Simulation summary

Tl2InTaSe4 [I-42m] / r²SCAN+rVV10 / net magnetic moment: 0.0 μB per atom